{"compound": "SnPtO₄", "space_group": "P2/m", "method": "r2SCAN meta-GGA", "density [g/cm³]": 8.20, "energy above competing phases [meV/atom]": 76, "cohesive energy [eV/atom]": 4.55}
{"compound": "Ti2Si2O7", "space_group": "C2/m", "method": "r2SCAN+U", "density [g/cm³]": 3.60, "energy above competing phases [meV/atom]": 3}
{"compound": "NaPbP", "space_group": "P63mc", "method": "rev-vdW-DF2", "density [g/cm³]": 5.34, "energy above competing phases [meV/atom]": 59}
{"compound": "K2Cd6Te7", "space_group": "P42nm", "method": "r2SCAN+rVV10", "density [g/cm³]": 5.07, "energy above competing phases [meV/atom]": 67, "cohesive energy [eV/atom]": 2.45}
{"compound": "Ni₃ZnO₇", "space_group": "R3̄", "method": "r2SCAN+U", "density [g/cm³]": 5.32, "energy above competing phases [meV/atom]": 118}
{"compound": "AgK₃", "space_group": "C2/m", "method": "r2SCAN meta-GGA", "density [g/cm³]": 1.69, "energy above competing phases [meV/atom]": 33, "cohesive energy [eV/atom]": 1.32, "states at Fermi level [per eV per atom]": 0.55}
{"compound": "Zr3Mn2Co6GeSb4", "space_group": "R3m", "method": "r2SCAN meta-GGA", "density [g/cm³]": 8.17, "energy above competing phases [meV/atom]": 68, "cohesive energy [eV/atom]": 4.59, "states at Fermi level [per eV per atom]": 0.33}
{"compound": "AgCl", "space_group": "P6₃/mmc", "method": "r2SCAN meta-GGA", "density [g/cm³]": 4.70, "energy above competing phases [meV/atom]": 38, "cohesive energy [eV/atom]": 2.69, "expt.": "AgCl (Fm-3m): density = 5.56 g/cm³ (single crystal, 293 K), cohesive energy = 533.3 kJ/mol (enthalpy of atomisation at 298 K)"}
{"compound": "perovskite MoSrO₃", "space_group": "Pm3̄m", "method": "r2SCAN meta-GGA", "density [g/cm³]": 6.07, "energy above competing phases [meV/atom]": -7, "cohesive energy [eV/atom]": 5.83, "states at Fermi level [per eV per atom]": 0.28, "expt.": "density = 6.12 g/cm³ (perovskite, from unit-cell volume)"}
{"compound": "In₃ZnHo₂", "space_group": "P3m1", "method": "r2SCAN meta-GGA", "density [g/cm³]": 8.71, "energy above competing phases [meV/atom]": 6, "states at Fermi level [per eV per atom]": 0.36}
{"compound": "RbSiAsTe", "space_group": "P63mc", "method": "r2SCAN meta-GGA", "density [g/cm³]": 4.08, "energy above competing phases [meV/atom]": 36, "cohesive energy [eV/atom]": 3.23}
{"compound": "SnPbAg₆Ge₆Si₂P₁₂", "space_group": "Cm", "method": "r2SCAN meta-GGA", "density [g/cm³]": 5.38, "energy above competing phases [meV/atom]": -1, "cohesive energy [eV/atom]": 3.54}
{"compound": "MoBO₃", "space_group": "R3̄c", "method": "r2SCAN meta-GGA", "density [g/cm³]": 5.13, "energy above competing phases [meV/atom]": 56, "cohesive energy [eV/atom]": 6.23}
{"compound": "LiMgNiBi", "space_group": "F-43m", "method": "HSE06 hybrid DFT", "density [g/cm³]": 7.44, "energy above competing phases [meV/atom]": 134}
{"compound": "Zn₃Zr₃N", "space_group": "Fd3̄m", "method": "r2SCAN meta-GGA", "density [g/cm³]": 7.29, "energy above competing phases [meV/atom]": -23, "cohesive energy [eV/atom]": 4.60, "states at Fermi level [per eV per atom]": 0.54}
{"compound": "Ni5SbAs", "space_group": "P4/mmm", "method": "r2SCAN meta-GGA", "density [g/cm³]": 9.07, "energy above competing phases [meV/atom]": 12, "cohesive energy [eV/atom]": 4.27, "states at Fermi level [per eV per atom]": 0.77}